Simulation summary

At the r2SCAN+rVV10 level, CsRbPtC₂ in P3m1, No. 156 shows a calculated widest DOS gap near the Fermi level E_F of 1.331 eV and a calculated HOMO-LUMO gap of 1.331 eV. At the DFT (r2SCAN) level, In substituting for Cu in CuBS2 in I-42d (1 in 10) shows a lattice constant a of 5.092 Å, a c lattice constant of 8.985 Å, a doped-site bond distance d_avg, averaged over the 4 nearest neighbours of 2.677 Å and a volume change per atom of 3.573 %. At the DFT (PBEsol) level, a neutral zinc monovacancy in Zr₂AuZn in P4/mmm, No. 123 (32 atoms per supercell) shows a near-Fermi-level density of states (DOS, window half-width ≈ 0.4 eV) of 0.992 states/eV per atom. According to hybrid DFT (HSE06), the (001) Ti₂VCN₂ surface in I4/mmm, No. 139 (d_slab = 12.7 Å) has a calculated band-gap energy of 0.0 eV. According to BEEF-vdW, the (110) surface of EuHg in Pm-3m (10.7 Å film) has a spin polarisation near the Fermi level of 26.40 % and a largest on-site spin moment of 6.699 μ_B. At the HSE06+BSE level, a free-standing 2D crystal of ZrSHCl in R3m, No. 160 (layer count 1) shows a binding energy E_b of the lowest-energy direct exciton of 0.986 eV and an optical gap (lowest bright exciton) of 2.152 eV. According to DFT (r2SCAN), In₂Ga₅GeP₂Sb₆ in P1, No. 1 (pair in the far arrangement) has a near-Fermi-level density of states (DOS, window half-width ≈ 0.4 eV) of 0.142 states/eV per atom and a pairwise interaction energy ΔE_int (positive = repulsive) of -0.127 eV. At the r2SCAN+D3(BJ) level, Cu₇Al in Fm-3m, No. 225 shows a near-Fermi-level density of states (DOS, window half-width ≈ 0.4 eV) of 0.277 states/eV per atom. According to PET-OMat-S (machine-learned potential), TiNb2Ge6 in C222 has an enthalpy of formation of -0.4 eV atom⁻¹. At the OFR2 level, Ru substituting for Fe (site 2 of 3) in Li4NbFe3O12 in P2 (1 in 6) (remark: not the ground state; doubtful: the run may have ended in a false, metastable or unconverged electronic or spin state) shows a total spin moment per cell of 16 μ_B and a largest on-site spin moment of 2.182 μ_B. According to hybrid DFT (HSE06), Cu substituting for Pt in TaMoRu3Pt3 in P-6m2 (1 in 9) has a near-Fermi-level density of states (DOS, window half-width ≈ 0.4 eV) of 0.437 states/eV per atom. At the hybrid DFT (HSE06) level, RbHgF₂Br in P2₁/m, No. 11 shows a calculated smallest valence-to-conduction band gap at the same k-point of 3.737 eV.